First-principles data

[r2SCAN+rVV10] shorted metal-ferroelectric-metal structure of Pca2_1 Hf0.5Zr0.5O2(001) with W(110) as top and bottom electrodes, 8 cation planes thick, ordered alloy, bcc W strained to fit the film, abrupt single-domain model, polarization counted from cubic fluorite, with Al in place of all the outermost cations and 1/2 O removed for each outermost cation at its top interface, polarized away from the top interface, at the interface that the polarization points away from (remark: not checked against measurements; the film reconstructed here): areal density of O(film)–W(electrode) contacts = 12.6 per nm², shortest O(film)–W(electrode) distance = 2.03 angstrom, mean contact distance between the film's oxygen and the electrode's tungsten atoms = 2.14 angstrom, areal density of Al(film)–W(electrode) contacts = 12.6 per nm², shortest Al(film)–W(electrode) distance = 2.80 angstrom, mean contact distance between the film's aluminum and the electrode's tungsten atoms = 2.99 angstrom